First-principles data

MoIr₂Co [Cmcm], point defect v_{Co}×, 32-atom supercell
functional: r²SCAN
remark: doubtful: a missing or small moment may come from starting with too little spin, or none
density of electronic states g(E) within roughly 0.4 eV on either side of the Fermi level: 0.780 states/eV per atom

La₅InTe₄ [I4/m], point defect S_{Te}, 1 in every 16 substituted
functional: GGA-PBEsol
energy of substitution: -0.85 eV

FeAu₄, (101)-oriented slab, ~8 Å slab cut parallel to the {551} planes of the cubic parent structure
functional: LDA
density of electronic states g(E) within roughly 0.2 eV on either side of the Fermi level: 0.653 states/eV per atom
degree of spin polarisation around EF: -47.33 %
largest single-site spin moment (m_max): 2.999 μ_B

Sn2S3Te [P1]
functional: r²SCAN+D3(BJ)
lattice parameter a: 3.754 Å
unit cell dimension b: 6.534 Å
unit cell dimension c: 13.08 Å

PtNiCu₂Al₆(010) [Cm], slab thickness = 6.2 Å
functional: HSE
workfunction: 4.72 eV

PtPdTe₂Se₂(010) [P2₁/c], slab thickness = 9.8 Å
functional: LDA
remark: doubtful: it includes the strain energy of another functional's geometry
surface formation energy: 0.69 J/m2

dithallium tritelluride (Tl₂Te₃) [C2/c], (010)-oriented surface, slab thickness = 6.5 Å
functional: r²SCAN
ionization energy: 4.67 eV

CuInGeO₄ [Cc], point defect Ga_{Ge}, 1 in every 4 substituted
functional: r²SCAN
energy of substitution: -0.48 eV

HfPtGa [P-62c], point defect Sc_{Hf}, 1 in every 12 substituted
functional: r²SCAN
lattice parameter a: 7.143 Å
unit cell dimension c: 7.009 Å
average distance from the dopant site to its 15 nearest neighbors: 3.097 Å
change in average atomic volume: 0.040 %

Fe5PtPdNi3 [Amm2]
functional: HSE
density of electronic states g(E) within roughly 0.2 eV on either side of the Fermi level: 0.352 states/eV per atom
degree of spin polarisation around EF: -46.34 %
largest single-site spin moment (m_max): 3.361 μ_B

rutile CrO2 [P42/mnm], (100) surface, 4.4 Å film
functional: GGA-PBEsol
density of electronic states g(E) within roughly 0.2 eV on either side of the Fermi level: 0.346 states/eV per atom
degree of spin polarisation around EF: 100 %
largest single-site spin moment (m_max): 1.967 μ_B

In₄Ga₃As₆Sb [R3m], point defect v_{In}× (site 4 of 4), 42-atom supercell
functional: TM
calculated E_gap (HOMO-LUMO): 0.000 eV

MnPbTeO₆(11-20) [P312], slab thickness = 5.1 Å
functional: HISS
remark: not the ground state
total magnetic moment per atom: 0.33 Bohr magnetons per atom

CsHO(110) [Pnma], slab thickness = 9.2 Å
functional: LDA
ionization energy: 4.10 eV

Pu₄S₃OF₄ [I-42m]
functional: SevenNet-l3i5 (machine-learned potential)
remark: doubtful: the cell and its end members may not have kept one structure
ΔH_mix relative to PuOF (P4/nmm) and PuSF (P4/nmm): 91.07 meV per atom

Nb10Sn7 [P-31m], Cd substituting for Sn (6-fold site), 1 in 14
functional: r²SCAN
lattice parameter a: 8.203 Å
unit cell dimension c: 5.739 Å
average distance from the dopant site to its 6 nearest neighbors: 2.751 Å
change in average atomic volume: 0.199 %

ScHf₂Si₂ [P4/mbm]
functional: GGA-PBEsol
density of electronic states g(E) within roughly 0.4 eV on either side of the Fermi level: 0.796 states/eV per atom

Sc2Br2Cl [C2/m], neutral Br vacancy (3-fold site), 30-atom cell
functional: r²SCAN+rVV10
net magnetic moment of the simulation cell (spin only): 1 μ_B
largest single-site spin moment (m_max): 0.170 μ_B

ScIn4GaN6 [Cm]
functional: HSE
calculated widest gap in the density of states around EF: 1.594 eV
calculated E_gap (HOMO-LUMO): 1.594 eV

Rh₂Sn(001) [Pnma], slab thickness = 4.0 Å
functional: r²SCAN
surface formation energy: 1.65 J/m2

MgLaCuGa₂(100) [I-4m2], slab thickness = 8.5 Å
functional: GGA-PBEsol
surface formation energy: 1.16 J/m2

ThNAt [P4/nmm], sheet, 1 layer
functional: r²SCAN+rVV10
remark: doubtful: it includes the strain energy of another functional's geometry
E_f: -2.05 eV/atom

MnPdNiAu [I-4m2], point defect Zn_{Ni}, 1 in every 8 substituted
functional: MACE-MPA-0 (machine-learned potential)
energy of substitution: -0.77 eV

In4AlBP4As2 [P1]
functional: PET-OMat-S (machine-learned potential)
mean atomic volume: 23.2 Å³/atom

In₆Se₅S [P3m1], point defect Cl_{S}, 1 in every 4 substituted
functional: r²SCAN+D3(BJ)
lattice parameter a: 4.012 Å
unit cell dimension c: 25.14 Å
average distance from the dopant site to its 3 nearest neighbors: 2.754 Å
change in average atomic volume: 0.703 %

Na₂PbMnBr₆ [R3], point defect v_{Na}× (site 1 of 2), 30-atom supercell
functional: r²SCAN+rVV10
net magnetic moment of the simulation cell (spin only): 14 μ_B
largest single-site spin moment (m_max): 4.572 μ_B

Cs₂AgAuBr₂Cl₄ [Fmmm]
functional: LDA
remark: doubtful: it includes the strain energy of another functional's geometry
E_f: -1.23 eV/atom

Ba₂SrPd₄Sn₃ [P-4m2], point defect v_{Ba}×, 30-atom supercell
functional: GGA-PBEsol
density of electronic states g(E) within roughly 0.4 eV on either side of the Fermi level: 0.570 states/eV per atom

AgCuGa₂Se₄ [Amm2]
functional: optB88-vdW
remark: doubtful: it includes the strain energy of another functional's geometry
E_f: -0.41 eV/atom

ordered ScFe₂Si₀.₅Ge₀.₅C [Amm2]
functional: r²SCAN
E_f: -0.31 eV/atom

BaCuSi₂P₃ [P2₁/m], point defect Pb_{Si}, 1 in every 8 substituted
functional: LDA
remark: doubtful: it includes the strain energy of another functional's geometry
energy of substitution: 1.85 eV

BaLaAu4, (11-20) film, about 7 Å thick (on the ordered crystal's own axes)
functional: HSE
workfunction: 3.34 eV